Calculated properties

Q: What does r2SCAN give for chalcopyrite SnCdSb2?
A: The formation energy is -0.09 eV per atom.

Q: What does DD-RSH-CAM give for a S substitutional on Se in francium gold selenide (FrAu3Se2) in P-3m1 (1 in 12)?
A: The calculated widest gap near the Fermi level is 3.631 eV and the calculated gap between filled and empty levels is 3.631 eV.

Task: estimate the vdW-DF3-opt1 result for magnesium lead mercury selenide (MgPb2HgSe4) in I-42m (remark: doubtful: it includes the strain energy of another functional's geometry).
Answer: formation energy -0.47 eV per atom

Q: What does r2SCAN give for MgPdAg6 in Fmmm?
A: The volume is 17.0 Å³ per atom.

Q: What does r2SCAN+D3(BJ)-ATM give for the (100) surface of Li2BaGeO4 in I-42m (10.8 Å film)?
A: The ionization potential is 6.03 eV.

Q: What does r2SCAN give for Sb2GeO5 in Cmc21?
A: The mean electron effective mass is 0.86 electron masses.

Q: What does SG4 give for cesium lead arsenide (CsPbAs) in R3m?
A: The calculated smallest direct gap is 0.792 eV.

Q: What does r2SCAN give for Cd substituting for Pt in L12 Pt3In in Pm-3m (1 in 24)?
A: The lattice constant a is 4.025 Å, the mean distance from the doped site to its 12 nearest neighbours is 2.863 Å and the change in volume per atom is 0.816 %.

Q: What does PBEsol+U give for barium nickel oxide (Ba3NiO4) in R-3c?
A: The largest spin moment on one atom is 1.444 μB.

Q: What does PBEsol give for an Ag substitutional on Cu in lanthanum cobalt copper carbide (La2CoCuC) in P4/mmm (1 in 6)?
A: The substitution energy is -0.39 eV.

Task: estimate the HSE06 result for the Au-Ag-Cu compound Au5Ag2Cu in I4/mmm.
Answer: calculated band gap 0.00 eV

Q: What does vdW-DF-C09 give for the (10-10) face of Hf-Co-Au compound Hf3Co2Au3 in P-62m (18.0 Å film)?
A: The density of states within about 0.2 eV of the Fermi level is 0.618 states/eV per atom.

Task: estimate the SOGGA result for a Sb substitutional on Se (site 1 of 2) in BaLi2SiSSe3 in Cm (1 in 12).
Answer: net spin moment of the cell 0.998 μB and largest spin moment on one atom 0.242 μB

Task: estimate the PBEsol result for a neutral missing Zn atom in Ba-Zn-Ga compound BaZnGa in Pnma (24-atom cell).
Answer: density of states within about 0.4 eV of the Fermi level 0.640 states/eV per atom

Task: estimate the MACE-MPA-0 (machine-learned potential) result for a Pb substitutional on Sn (site 2 of 2) in barium tin oxide (Ba4Sn3O10) in I4/mmm (1 in 6).
Answer: substitution energy 2.60 eV

Q: What does PBEsol give for the (001) surface of Rb2TlBr3 in Immm (14.3 Å film)?
A: The electron affinity is 1.26 eV.

Q: What does HSE06 give for the (10-11) face of Ti-Pt-Al compound TiPt2Al4 in R-3m (10.9 Å film)?
A: The density of states within about 0.2 eV of the Fermi level is 0.229 states/eV per atom, the spin polarisation near the Fermi level is -5.50 % and the largest spin moment on one atom is 0.905 μB.

Task: estimate the r2SCAN+rVV10 result for FeB-type hafnium monosilicide(001) (10.4 Å film).
Answer: density of states within about 0.2 eV of the Fermi level 0.574 states/eV per atom

Task: estimate the BEEF-vdW result for a Rh substitutional on Ni in Cu3Au-type Ni3Pt (1 in 24) (remark: doubtful: it includes the strain energy of another functional's geometry).
Answer: substitution energy 0.17 eV

Task: estimate the PBEsol result for Ni substituting for Cu in Mg2IrCuO6 in R3 (1 in 4).
Answer: density of states within about 0.4 eV of the Fermi level 0.558 states/eV per atom, spin polarisation near the Fermi level -1.58 %, net spin moment of the cell 0.606 μB and largest spin moment on one atom 0.186 μB

Task: estimate the HSE06 result for a neutral O interstitial in L12 CrNi3 in Pm-3m (32-atom cell, Cr-rich) (remark: doubtful: it includes the strain energy of another functional's geometry).
Answer: formation energy 1.05 eV

Q: What does PBEsol give for the (100) face of iron titanium silicide (FeTi2Si2) in P4/mbm (6.0 Å film) (remark: doubtful: the cells may be in different spin or electronic states, so their differences needn't come from the stated change)?
A: The density of states within about 0.2 eV of the Fermi level is 0.932 states/eV per atom.

Task: estimate the WC result for the (11-20) face of calcium beryllium phosphide (CaBe2P2) in P-3m1 (9.3 Å film).
Answer: calculated band gap 1.28 eV

Q: What does r2SCAN give for the (100) face of Co-Ni compound Co2Ni in I4/mmm (4.9 Å film)?
A: The density of states within about 0.2 eV of the Fermi level is 0.802 states/eV per atom, the spin polarisation near the Fermi level is -62.27 % and the largest spin moment on one atom is 2.022 μB.

Task: estimate the PBEsol result for CaSrNCl in R3m.
Answer: elastic constant C33 103.4 GPa, elastic constant C44 32.16 GPa, Poisson's ratio (Hill average) 0.245, longitudinal speed of sound in a polycrystal 5.404 km/s, transverse speed of sound in a polycrystal 3.141 km/s and elastic Debye temperature 380.1 K

Q: What does PBEsol give for the Y-Sc-Cu compound YScCu2 in P4/mmm?
A: The volume is 18.2 Å³ per atom.

Task: estimate the PBEsol result for the La-Pt-Zn-Sn compound La2Pt3ZnSn4 in P-4m2.
Answer: volume 22.2 Å³ per atom

Task: estimate the r2SCAN+rVV10 result for YZr2N3 in I4/mmm.
Answer: density of states within about 0.4 eV of the Fermi level 0.255 states/eV per atom

Task: estimate the LAK result for a Nb substitutional on Sb in Pd2SbTe3 in P-3 (1 in 6).
Answer: density of states within about 0.4 eV of the Fermi level 0.483 states/eV per atom

Q: What does r2SCAN give for the (11-20) face of Ag-Zn-Ga compound AgZnGa in P3m1 (7.3 Å film)?
A: The work function is 4.00 eV.

Q: What does r2SCAN give for the (110) surface of RuPt3 in P4/mmm (3.9 Å film) (remark: doubtful)?
A: The density of states within about 0.2 eV of the Fermi level is 1.085 states/eV per atom.

Task: estimate the HSE06 result for Zn2CdS2Te(11-20) in P3m1 (4.1 Å film).
Answer: surface energy 0.22 J/m²